Computed values

| Crystal | Space group | Case | Functional | Mean outward shift of the defect site's first shell of neighbours [Å] | Largest shift of a host atom [Å] |
|---|---|---|---|---|---|
| tetragonal Au7GaSn2Sb2 | I4/mmm | neutral Ga antisite on the Sn site, 24-atom cell | r²SCAN | -0.104 | 0.211 |
| HfTiO4 | Pnc2 | neutral Hf-on-Ti antisite, 24-atom cell | HSE | 0.121 | 0.137 |
| orthorhombic TiTaMo4 | Cmmm | neutral Mo vacancy defect (site 2 of 2), 36-atom cell | r²SCAN | -0.047 | 0.061 |
| tetragonal La2Ir2Pt2P3 | I-4m2 | neutral Pt vacancy defect, 36-atom cell | r²SCAN | -0.007 | 0.061 |
| trigonal Ca3AuIn3Ge2 | P31m | neutral Ge vacancy defect, 27-atom cell | r²SCAN | -0.021 | 0.096 |
| NbWSi3C5 | P3m1 | neutral Si vacancy (site 3 of 3), 40-atom cell | r²SCAN | 0.214 | 0.231 |
| FeSb2O6 | P42/mnm | neutral Fe vacancy, 36-atom cell | r²SCAN | 0.063 | 0.101 |
| tetragonal YNiCuSi2 | I-4m2 | neutral Cu antisite on the Ni site, 25-atom cell | r²SCAN | 0.063 | 0.063 |
| monoclinic ordered HgS0.2Se0.2Te0.6 | Cm | neutral Hg vacancy defect (next to 4 Te), 30-atom cell | r²SCAN | -0.308 | 0.331 |
| orthorhombic Sc4PtAu3 | Pmmm | neutral Sc vacancy defect (next to 8 Au), 32-atom cell | r²SCAN | 0.355 | 0.753 |
| orthorhombic Rb2CoNi2S4 | Fmmm | neutral Co antisite on the Ni site, 36-atom cell | r²SCAN | 0.001 | 0.034 |
| MgLa2Pd2 | P4/mbm | neutral Mg vacancy, 30-atom cell | r²SCAN | 0.184 | 0.189 |
| Ge2Bi2STe4 | R3m | neutral Te vacancy (next to 3 Bi), 36-atom cell | r2SCAN+rVV10 | -0.120 | 0.223 |
| monoclinic Sn5Ge4Si3 | Cm | neutral Si antisite on the Sn site (next to 1 Ge, 1 Si and 2 Sn), 36-atom cell | r²SCAN | -0.175 | 0.185 |
| trigonal TlMnVCl6 | P312 | neutral Cl vacancy defect, 27-atom cell | r²SCAN | 0.396 | 0.463 |
| monoclinic ordered Sc0.125Ga0.125Al0.75N | Pm | neutral Ga antisite on the Al site (site 2 of 6), 32-atom cell | r²SCAN | 0.047 | 0.051 |